Calculated properties

## orthorhombic TaCoSi (space group No. 62), $\mathrm{Co_{Ta}}$ (q = 0), periodic cell with 24 atoms
r2SCAN results
average DOS within approximately ±0.4 eV of the Fermi level: 0.485 states/eV per atom
spin polarization ratio near the Fermi energy: 3.43 %
total spin magnetic moment of the cell: 3.308 μ_B
maximum local spin moment: 1.686 μ_B

## hexagonal Hf$_5$Ir$_3$ (space group No. 193)
PBEsol results
average DOS within approximately ±0.4 eV of the Fermi level: 0.846 states/eV per atom

## Ba2InReO6 (space group Fm-3m), Hg substituting for In, 1 in 4
r2SCAN results
average DOS within approximately ±0.4 eV of the Fermi level: 0.283 states/eV per atom
spin polarization ratio near the Fermi energy: 97.95 %
total spin magnetic moment of the cell: 6.997 μ_B
maximum local spin moment: 1.770 μ_B

## orthorhombic YB (space group No. 63), $\mathrm{V_{Y}}$ (q = 0), periodic cell with 36 atoms
r2SCAN results
average DOS within approximately ±0.4 eV of the Fermi level: 0.608 states/eV per atom